Simulation summary

compound	space group	case	method	remark	result
aluminum phosphide AlP	-	ultrathin sheet	HSE06@PBE	-	VBM depth below vacuum 5.85 eV
CsKRb2I2Br2	I-4m2	-	vdW-DF	-	electron effective mass m* 0.36 m0
Ca3MnO4	C2/m	(010) surface, 6.6 Å film	PBE+U	-	VBM depth below vacuum 2.11 eV
In<sub>2</sub>Al<sub>2</sub>Se<sub>3</sub>Te<sub>3</sub>	-	neutral Te antisite on the Se site (TeSe) (next to 1 Al and 2 In) in a sheet, 20-atom cell	DFT-PBE	-	calculated largest E<sub>g</sub> near the Fermi energy 0.433 eV; calculated ε(lowest unoccupied) − ε(highest occupied) 0.433 eV
Ta3NbC4	Pm-3m	-	PET-OMat-S (machine-learned potential)	-	bulk modulus 311 GPa
Pb<sub>4</sub>S<sub>2</sub>SeTe	P2/m	Al replacing Pb (AlPb) (next to 3 S, 1 Se and 2 Te), 1 in 16	DFT-PBE	-	calculated largest E<sub>g</sub> near the Fermi energy 0.701 eV; calculated ε(lowest unoccupied) − ε(highest occupied) 0.000 eV
vanadium tantalum carbide VTaC<sub>2</sub>	P-6	-	DFT-PBE	-	V/N 11.0 Å³/atom
W<sub>4</sub>S<sub>3</sub>Se<sub>5</sub>	P3m1	neutral Se antisite on the W site (SeW) (site 1 of 4), 36-atom cell	PBE+rVV10L	doubtful	net spin magnetisation per cell 0.125 Bohr magnetons; maximum local spin moment 0.041 Bohr magnetons
HgZn<sub>4</sub>Se<sub>3</sub>Te<sub>2</sub>	R3m	(11-20) surface plane, 8.3 Å film	DFT-r2SCAN	-	E<sub>vac</sub> − E<sub>CBM</sub> 3.80 eV
Cs<sub>5</sub>KTe<sub>2</sub>H<sub>2</sub>	I4/mmm	-	PET-OMat-S (machine-learned potential)	doubtful: the cell and its end members may not have kept one structure	K<sub>3</sub>TeH–Cs<sub>3</sub>TeH mixing energy (Pm-3m endmembers as reference) 9.469 meV atom⁻¹
intermetallic TiGaAl	I4<sub>1</sub>md	-	DFT-PBEsol	-	a-axis length 3.897 Å; c-axis lattice parameter 24.12 Å
niobium molybdenum rhenium sulfide Nb<sub>2</sub>MoReS<sub>8</sub>	Pmm2	neutral Mo antisite on the Nb site (MoNb) (site 1 of 2), 24-atom cell	DFT-PBE	doubtful	density of states within about 0.4 eV of the Fermi energy 0.138 states/eV per atom